Calculated properties

wurtzite AlN (No. 186), B(Al)-Li(Al) associate, charge 0, spin 1, about C1 symmetry, nucleus: Al with 4 N at 1.87 to 1.96 Å, 1.96 Å from the atom with the most spin | hybrid DFT (HSE06) (remark: the isotropic part lacks core polarization) | principal ²⁷Al hyperfine coupling of smallest magnitude: -11.6 MHz | intermediate-magnitude principal component of A(²⁷Al): -12.7 MHz | principal ²⁷Al hyperfine coupling of largest magnitude: -13.0 MHz